At the rev-vdW-DF2 level, an ordered monolayer of the alkyne C20H38 (C-H* + R-C≡CH → C-CH=CHR*, R = octadecyl) on diamond(111) surface whose top C atoms each carry one H (packing density 5.21 molecules/nm², 2 per supercell) (remark: not checked against measurements) shows a monolayer formation energy per molecule from the uncoated substrate and the vapor (negative values favorable) of -2.71 eV and an energy change per unit area on reaction of the gas with the uncoated surface (negative if energy is released) of -14.1 eV/nm².
According to LAK on r2SCAN geometries, a Ga atom (bonded to 5 O; 2.93 Å from the defect) at interstitial H (charge -1; as H on metal; nearest metals Ga at 1.6 Å, Ga at 1.8 Å, Ga at 2.8 Å, Ga at 2.9 Å and Ga at 3.0 Å) in non-crystalline Ga2O3 (remark: such values missed their lab check; a learned potential made the glass; usually not the lowest form at this charge) has a quadrupole interaction constant C_Q of the ⁷¹Ga nucleus of 28.6 MHz.
According to PBEsol on rescaled r2SCAN geometries, interstitial H in HfB2 [P6/mmm] (under 1 bar of H2, if no compound forms) (remark: not checked against measurements) has a log10 of the equilibrium concentration of dissolved H in atoms per host atom at 100 °C of -24.5, a log10 of the equilibrium concentration of dissolved H in atoms per host atom at 400 °C of -15.2 and a log10 of the equilibrium concentration of dissolved H in atoms per host atom at 800 °C of -10.9.
According to r2SCAN-D4//ωB97X-D3(BJ), the gas-phase protolysis PtH(CH3)(cod) + H2 → PtH2(cod) + CH4 (cod: 1,5-cyclooctadiene) (remark: the same calculation in ωB97M-V missed its lab check on transition metals' reaction enthalpies) has a ΔrH(298 K) of -55.4 kJ/mol.
At the r2SCAN ΔSCF on r2SCAN+rVV10 geometries level, a C atom (bonded to O and 2 C, and to N of the surface) of intact adsorbed hexafluoroacetylacetone (enol) on bare AlN(10-10) (coverage 1.08 per nm²) (remark: not checked against measurements; at best metastable, as a reacted form is lower) shows a change in carbon 1s binding energy from that of carbon bonded to O and 2 C in gaseous hexafluoroacetylacetone at heavy-atom distances of 1.31, 1.36 and 1.52 Å of -1.01 eV, an initial-state part of the C 1s shift (relative to C bonded to O and 2 C in gaseous Hhfac, 1.31, 1.36 and 1.52 Å from its heavy neighbours) of 0.21 eV and a final-state (screening) part of the C 1s shift (relative to C bonded to O and 2 C in gaseous Hhfac, 1.31, 1.36 and 1.52 Å from its heavy neighbours) of -1.22 eV.
At the HSE06 level, migration of the Cu interstitial in cubic scandium(III) oxide [Ia-3] (path: the lowest for long-range travel, charge +2) (remark: a rival form or path lies close; not checked against measurements) shows a ΔVm (> 0 if the migration barrier rises under compression) of 2.1 Å³.
According to PBEsol, the band of the Si-H stretch of SiH bonded to three Si (one mode per cell) at the reacting site before the step Cl* + H* → HCl(g) (at neighbouring atoms of two dimers in one row (Si-Cl and Si-H)) on otherwise clean Si0.75Ge0.25(001)-2×1 (2.4 nm² surface cell) has an ω_harm of 2109 1/cm.
At the transition-state theory on HSE06-D3(BJ)//r2SCAN+rVV10 with a ωB97M-V cluster correction level, the reaction N-H* + YCp3 → N-Y(C5H5)2* + CpH (first ligand exchange) on β-Si3N4(0001) with 6.0 NH2 and 6.0 NH per nm² (1.50 nm² cell) (remark: r2SCAN+rVV10 missed its lab check on barriers) shows a log10(k/s⁻¹) from the adsorbed state at 100 °C of -12.2, a log10(k/s⁻¹) from the adsorbed state at 200 °C of -7.0, a log10(k/s⁻¹) from the adsorbed state at 300 °C of -3.6 and a log10(k/s⁻¹) from the adsorbed state at 400 °C of -1.2.
According to rev-vdW-DF2, the reaction Al(acac)(CH3)2* → Al(CH3)2* + acac* on Ru(10-11) (acac: acetylacetonate) (remark: this method puts whole depositions too far uphill) has a reaction energy for separately adsorbed reactants and products of 0.58 eV.
According to LAK on r2SCAN geometries, an O atom (bonded to 1 In and 3 Zn; 3.76 Å from the defect) at an O vacancy (charge 0; the missing O was bonded to 1 In and 3 Zn; nearest metals Zn at 1.7 Å, Zn at 1.9 Å, Zn at 2.0 Å, In at 2.6 Å and Zn at 3.1 Å) in non-crystalline In-Zn oxide of metal composition In:Zn = 1:5 (remark: such values missed their lab check; a learned potential made the glass; it may ionize in a larger cell) has a ¹⁷O C_Q of -1.08 MHz.
According to r2SCAN+rVV10, a bilayer of BiTeBr (Br-Bi-Te from the bottom) on BiTeBr (Te-Bi-Br from the bottom) midway between AbC AcB and AbC BaC stacking (sites lettered from the bottom, anions in capitals) (remark: not checked against measurements) has a total energy minus that of the AbC AcB-stacked structure of 18.77 meV per unit cell and a van der Waals gap (distance between facing atomic planes) of 3.144 Å.
According to PBE0-D3(BJ)//ωB97X-D3(BJ), the gas-phase dissociative electron attachment e⁻ + Al(OH)(Me-amd)2 → Al(OH)(Me-amd) + Me-amd⁻ (Me-amd: N,N'-dimethylacetamidinato) (remark: not checked against measurements) has a 0 K thermochemical threshold energy of 2.99 eV.
At the HSE06 on r2SCAN geometries level, an O atom (bonded to 2 In and 2 Zn; 2.88 Å from the defect) at an O vacancy holding one H (charge +1; as H on metal; the missing O was bonded to 3 Zn; nearest metals Zn at 1.7 Å, Zn at 1.8 Å, Zn at 2.7 Å, Zn at 2.9 Å and Zn at 3.2 Å) in non-crystalline In-Zn oxide of metal composition In:Zn = 1:2 (remark: such values missed their lab check; a learned potential made the glass) shows a ¹⁷O C_Q of 5.57 MHz.
At the r2SCAN+rVV10 level, a shorted capacitor of wurtzite Al0.67Sc0.33N (0001) on Pt(111) and under Hf-ended HfN(111) (8 cation planes thick, ordered alloy with zigzag chains of the rarer cation, fcc Pt and rock-salt HfN strained to fit the film, abrupt single-domain model, polarized away from the top interface, at the interface that the polarization points away from) (remark: not checked against measurements) shows a d_int (last cation plane of the film to first plane of the electrode) of 2.63 Å, an out-of-plane buckling of the electrode's atomic layer adjacent to the film of 0.06 Å, a net Bader charge on the half of the electrode adjacent to the interface of 4.78 e/nm², an avg. Bader charge, outermost film N of -2.12 e and a height of the film's outermost N atom relative to its last cation plane of 0.59 Å.
At the r2SCAN+rVV10 on rev-vdW-DF2 geometries level, an ordered monolayer of the carboxylic acid C8H8O2 (R-COOH → RCOO* + ½ H2, R = benzyl) on pristine NiAl(110) (packing density 3.46 molecules/nm², 2 per supercell) (remark: this kind of calculation missed its lab check; such changes were mostly too negative) shows a ΔΦ of -1.54 eV.
According to HSE06 on r2SCAN geometries, an In atom (with a share of the trapped electrons; neighbours O at 2.07, 2.09 and 2.20 Å; nearest metal In at 2.86 Å; 1.93 Å from the defect) at an O vacancy (charge 0; the missing O was bonded to 4 In; nearest metals In at 1.5 Å, In at 1.9 Å, In at 2.4 Å, In at 2.6 Å and In at 3.7 Å) in In-Ga-Zn oxide (amorphous, 10:1:1 metal atomic ratio) (remark: such values missed their lab check, which had only other elements; a learned potential made the glass; includes a lasting rearrangement of the glass) has a ¹¹⁵In NQCC (C_Q) of 257 MHz and an asymmetry ηQ of the quadrupole coupling tensor of 0.81.
At the r2SCAN level, an O atom (bonded to 4 Zn; 3.59 Å from the defect) at an O vacancy (charge +2; the missing O was bonded to 2 In and 2 Zn; nearest metals In at 2.4 Å, In at 2.5 Å, Zn at 2.5 Å, Zn at 2.9 Å and Zn at 2.9 Å) in amorphous In-Zn oxide (In:Zn = 1:3) (remark: such values missed their lab check; a learned potential made the glass) shows a ¹⁷O C_Q of 1.65 MHz and an asymmetry ηQ of the quadrupole coupling tensor of 0.79.
At the r2SCAN ΔSCF on r2SCAN+rVV10 geometries level, a Si atom (in a molecule with no bond to the surface; bonded to 3 H and N) of intact adsorbed SiH3(NEt2) on α-cristobalite SiO2(101) with 4.9 Q³ silanols/nm² (areal coverage of 0.61 per square nanometer) (remark: its lab check passed, but had no case like this) shows a Si 2p3/2 BE (vs. E_vac of the adsorbate-free surface, one-point calibration to experiment) of 106.82 eV, a Si 2p3/2 CLS relative to the substrate component of -1.82 eV, an initial-state component of the Si 2p3/2 binding energy shift with respect to the substrate line of -1.59 eV and a final-state (screening) contribution to the Si 2p3/2 binding energy shift from the substrate line of -0.23 eV.
At the PBEsol ΔSCF on r2SCAN+rVV10 geometries level, a C atom (bonded to 2 H, N and C; one of 4 alike) of intact adsorbed SiH2(NEt2)2 on bare Cu(111) slab (areal coverage of 0.67 per square nanometer) (remark: its lab check passed, but had no case like this) shows a C 1s BE (vs. EF, one-point calibration to experiment) of 285.85 eV.
According to HSE06-D3(BJ)//r2SCAN+rVV10, the etch step (*Ge)(*Si)GeCl2 → the surface without it + GeCl2(g) (GeCl2 leaving; once the site has reacted with 1 HCl) on Si0.5Ge0.5(100)-(2×1), with one Cl on each dimer atom (at the Ge that starts bonded to Cl at 2.17, Cl at 2.18, Si at 2.41 and Ge at 2.45 Å, whose 2.41 Å bond breaks, whose 2.45 Å bond breaks, 1.22 nm² cell) (remark: not checked against measurements; includes the strain of a crowded layer; one random arrangement of the alloy) has a reaction energy, products adsorbed (before desorption) of 1.45 eV.
At the r2SCAN+rVV10 level, the band of the skeletal bend at CH bonded to two C (mixed with the C-C stretch of CH bonded to two C; C-N stretch of NH bonded to C and Hf; the highest in wavenumber of 3 such; one mode per cell) at the reacting site after the step OH* + aniline → NHPh* + H2O on hydroxylated monoclinic HfO2(-111), with 2.3 terminal OH and 2.3 bridging OH per nm² (1.3 nm² cell) (remark: such values missed their lab check in r2SCAN+rVV10; the product may have lower forms) shows an ω_harm of 850 1/cm.
According to PBE0-D3(BJ) on a saddle from the learned potential OrbMol-v2, the metathesis reaction RuOF4 + SiH2Cl2 → RuOClF3 + SiH2ClF in the gas phase (remark: not checked against measurements; DFT didn't confirm this saddle) has a transition-state energy without ZPE or thermal corrections vs. the free reactants (singlet route, step 1 of 2) of 17.7 kJ/mol.
At the PBE0-D3(BJ)/SMD//B3LYP-D4 level, aqueous-phase Ti–N bond scission by F⁻ in the model cluster TiF3-NHTi(OH)3 for the oxidised surface of titanium nitride (microsolvated by 3 extra waters, 1 mol/L etchant, metal binds the entering ligand first) (remark: this method missed its lab check; includes the metal's uptake of water; the metal may hold too few waters; forms with a further bridge, which can be much lower, were left out) shows a ΔGRC relative to isolated reactants (T = 25 °C) of -59.8 kJ/mol, a free energy of the Ti–F bond-forming transition state TS1 relative to the isolated reactants at 25 °C of -37.2 kJ/mol, a relative Gibbs energy ΔG of the intermediate (bond uncleaved, incoming non-water group bound to the metal, 25 °C, separated reactants as zero) of -85.1 kJ/mol and a free energy of the product complex with respect to the isolated reactants at 25 °C of -141.8 kJ/mol.
According to r2SCAN, an O atom (bonded to 3 Ga; 3.90 Å from the defect) at an O vacancy (charge +2; the missing O was bonded to 2 Ga and 1 Zn; nearest metals Zn at 2.6 Å, Zn at 3.0 Å, Ga at 3.1 Å, Ga at 3.2 Å and Ga at 3.6 Å) in non-crystalline Ga-Zn oxide of metal composition Ga:Zn = 2:1 (remark: such values missed their lab check; a learned potential made the glass) has a ¹⁷O C_Q of 5.48 MHz and an asymmetry ηQ of the quadrupole coupling tensor of 0.54.